* amorphous InGaZnO4 cooled from the melt at 270 K/ps, O atom (neighbours In at 2.12 Å (which has 4 O), In at 2.18 Å (5 O), In at 2.27 Å (5 O); 2.49 Å from the defect) with the most spin in its sphere at an O vacancy (charge +1; the missing O was bonded to 3 In and 1 Ga; nearest metals In at 1.5 Å, In at 2.1 Å, In at 2.4 Å, Ga at 2.8 Å and In at 3.6 Å): LAK on r2SCAN geometries (remark: not checked against measurements; a learned potential made the glass; this form is never the stable one in HSE06) ¹⁷O isotropic hfcc -99.0 MHz, smallest-magnitude principal value of the ¹⁷O hyperfine tensor -73.0 MHz, intermediate-magnitude principal value of the ¹⁷O hyperfine tensor -74.0 MHz, principal ¹⁷O HFCC (largest in magnitude) -152 MHz